First-principles data

## HgBiAs (R3m)
r²SCAN+rVV10 results
formation energy: 0.07 eV atom⁻¹

## CaIrB (Cmce)
r2SCAN meta-GGA results
crystal density: 7.49 g/cm³
formation energy with respect to competing phases: 16 meV atom⁻¹
cohesive energy (E_coh): 5.77 eV atom⁻¹
electronic density of states at the Fermi level N(EF): 0.29 per eV per atom

## ZnGa2GeN4 (I-42m)
r²SCAN+rVV10 results
compression modulus: 196 GPa

## silicon monotelluride (Pnma)
r²SCAN+rVV10 results
formation energy: 0.27 eV atom⁻¹

## MgPt7Ge2 (I4/mmm)
r2SCAN meta-GGA results
G: 60 GPa
elastic modulus: 163 GPa

## cubic BaNbO3
DFT (PBEsol) results
ωln: 36.7 meV
twice the first moment of the Eliashberg function α²F(ω): 452 meV²

## Zn4TeSe3 (I-42m), temperature: 300
r2SCAN meta-GGA results
lattice thermal conductivity along [001] at 300 K obtained by solving the BTE with r2SCAN force constants: 12.52 W m-1 K-1

## CdZn3O4 (P3m1)
r2SCAN meta-GGA results
compression modulus: 134 GPa

## Ca3Co2O6 (R-3c)
r2SCAN meta-GGA results
volume: 11.1 Å^3/atom

## MgCdSi2As4 (I-4)
r2SCAN meta-GGA results
crystal density: 4.33 g/cm³
formation energy with respect to competing phases: -2 meV atom⁻¹

## ABW-type RbAlSiO4
r²SCAN+rVV10 results
volume: 15.1 Å^3/atom

## TbHg2 (P6/mmm)
r²SCAN+D4, with independent particles results
thin-film extinction coefficient (k) at λ = 365 nm: 2.76
film refractive index at 365 nm: 2.51

## ScIn3S6 (R3)
r2SCAN meta-GGA results
crystal density: 4.38 g/cm³
formation energy with respect to competing phases: 38 meV atom⁻¹
cohesive energy (E_coh): 3.97 eV atom⁻¹

## TlCuHfSe3 (Cmcm)
r2SCAN meta-GGA results
crystal density: 7.93 g/cm³
formation energy with respect to competing phases: -12 meV atom⁻¹
cohesive energy (E_coh): 4.34 eV atom⁻¹

## Ba6SnO2 (C2/m)
r²SCAN+rVV10 results
remark: the magnetic order is undecided
net spin moment: 0.19 μB/atom

## KAlSb4 (Pnma), (102) surface
r²SCAN+rVV10 results
remark: perhaps lowered by a distortion
surface energy per unit area: 0.58 J/m²